DFT results

HSE06-D3(BJ)//r2SCAN+rVV10 run on α-cristobalite SiO2(101) at a single-silanol coverage of 4.9 groups/nm², etch step (*CH2)SiF3 + HCl(g) → *CH3 + SiClF3(g) (HCl breaking the last Si-C back bond), 1.63 nm² cell finished: theoretical gap of the thin slab with its surface states (before the step) = 7.75 eV, highest occupied level of the slab (before the step, relative to vacuum) = -9.18 eV, lowest unoccupied level of the slab (before the step, relative to vacuum) = -1.43 eV, theoretical gap of the thin slab with its surface states (at the transition state) = 7.30 eV, theoretical gap of the thin slab with its surface states (after the step, with any gaseous product gone) = 7.57 eV, highest occupied level of the slab (after the step, with any gaseous product gone, relative to vacuum) = -8.84 eV